PBE+D3 predicts that GeSiO₄ (Cmmm) (+1.6% strain along the [100] axis, no transverse cell relaxation) has a hole effective mass (harmonic mean over directions) of 1.385 m₀, a strain energy E_s of 3.544 meV per atom and a σ_uniaxial (tensile > 0) of 7.819 GPa.
rSCAN gives Ir7Pt (Cmmm) (+2.4% biaxial strain in the (010) plane, other dimensions held) a DOS near E_F (about ±0.2 eV) of 1.086 states/eV per atom.
rSCAN gives wolframite-type ScNbO4 (P2/c) (-1% biaxial strain in the (001) plane) an average volume per atom of 11.7 Å³ per atom.
r2SCAN+rVV10 predicts that tolbachite (CuCl₂) has a computed E_g of 0.66 eV.
DFT-PBEsol gives Co₃RuSi₈ (R3̄m) (external pressure of 8 GPa) an average volume per atom of 12.6 Å³ per atom.
PET-MAD-S 1.6 (machine-learned potential) predicts that ZnMgSe₂ (R3̄m) (external pressure of 0.5 GPa) (remark: without LO-TO splitting) has a maximum zone-center phonon frequency (no LO-TO splitting) of 278 cm-1.
SevenNet-l3i5 (machine-learned potential) predicts that W2MoGeSi5 (Cm) has an average volume per atom of 14.0 Å³ per atom.
DFT-PBEsol gives PbZrSr₂O₆ (Pmm2) (external pressure of 6 GPa) (remark: doubtful) a hole effective mass (harmonic mean over directions) of 1.077 m₀.
r2SCAN+D4 gives AlP (P6₃mc) (external pressure of 10 GPa) (remark: without LO-TO splitting) a maximum zone-center phonon frequency (no LO-TO splitting) of 493 cm-1.
DFT-PBEsol gives Cu3Al (Pmmn) an average volume per atom of 12.0 Å³ per atom.
MACE-MPA-0 (machine-learned potential) predicts that AlAgTi (P3m1) has an E_f of -0.05 eV atom⁻¹.
revPBE predicts that Cu₄NaSe₃ (P4/mmm) has an E_f of -0.28 eV atom⁻¹.